DFT results

At the rev-vdW-DF2 level, Nb(CH2) adsorbed on the Si-terminated NbSi2(10-12) surface shows a minimum adsorbate–surface Nb–Si distance of 2.46 Å, a shortest bond from adsorbate Nb to surface Nb of 3.01 Å, a minimum adsorbate–surface C–Si distance of 1.90 Å, a minimum adsorbate–surface C–Nb distance of 2.45 Å, a r(Nb–C) within the adsorbate of 2.33 Å and a d_max(C-H) within the adsorbate of 1.12 Å.